{"formula": "RuAl", "sg": "Pm-3m", "case": "0.2 at.% excess Al", "xc": "PBEsol + transition-state theory with r2SCAN vibrations", "remark": "the same calculation in r2SCAN missed its lab check on diffusion in compounds; uses lower magnetic states in which it wasn't relaxed; a lower path may exist", "local Arrhenius slope at 300 °C, as an activation energy, of the net-transport (not tracer) diffusivity of Ru [eV]": 3.23, "log10 of the mass-transport (non-tracer) diffusion coefficient of Ru in cm²/s at 100 °C": -46.7, "log10 of the mass-transport (non-tracer) diffusion coefficient of Ru in cm²/s at 300 °C": -31.5, "log10 of the mass-transport (non-tracer) diffusion coefficient of Ru in cm²/s at 400 °C": -27.3}
{"formula": "orthorhombic Ru2Si", "sg": "Pnma, no. 62", "case": "stoichiometric crystal", "xc": "r2SCAN + transition-state theory with r2SCAN vibrations", "remark": "this method missed its lab check on diffusion in compounds; a lower path may exist", "local Arrhenius slope at 300 °C, as an activation energy, of the net-transport (not tracer) diffusivity of Ru in the a direction [eV]": 3.24, "base-10 logarithm of the net-transport diffusion coefficient of ruthenium along [100], as distinct from its tracer value, in cm²/s at 100 °C": -44.7, "base-10 logarithm of the net-transport diffusion coefficient of ruthenium along [100], as distinct from its tracer value, in cm²/s at 300 °C": -29.4, "base-10 logarithm of the net-transport diffusion coefficient of ruthenium along [100], as distinct from its tracer value, in cm²/s at 400 °C": -25.2, "pre-exponential factor of the net-transport (not tracer) diffusion coefficient of Ru along a [cm²/s]": 0.1, "Va of D_Ru parallel to the a-axis (net-transport diffusivity, not tracer) [atomic volumes]": 0.97}
{"formula": "cubic ruthenium monosilicide (RuSi)", "sg": "Pm-3m, no. 221", "case": "stoichiometric crystal", "xc": "PBEsol + transition-state theory with r2SCAN vibrations", "remark": "the same calculation in r2SCAN missed its lab check on diffusion in compounds; a lower path may exist", "local Arrhenius slope at 300 °C, as an activation energy, of the net-transport (not tracer) diffusivity of Ru [eV]": 4.31, "log10 of the mass-transport (non-tracer) diffusion coefficient of Ru in cm²/s at 100 °C": -57.2, "log10 of the mass-transport (non-tracer) diffusion coefficient of Ru in cm²/s at 300 °C": -36.9, "log10 of the mass-transport (non-tracer) diffusion coefficient of Ru in cm²/s at 400 °C": -31.3}